We ran HSE06@PBE on HfSn2S5Se (Cm) and found that its computed band gap is 1.39 eV.
We ran PBEsol on the scandium aluminum oxide ScAlO3 (R3c) and found that its computed band gap is 4.78 eV.
When the lanthanum rhodium tin antimonide La3Rh3SnSb2 (Amm2) is calculated with PBE, the computed band gap is 0.00 eV.
As measured, bulk SrSi2 (SrSi2 type, P4332) has a band gap of 0.04 eV (thermal gap from carrier density at 180-300 K, Hall carrier density). We ran PBEsol on the (110) surface of beta-SrSi2 (I41/amd) (4.7 Å film) and found that its computed band gap is 0.00 eV.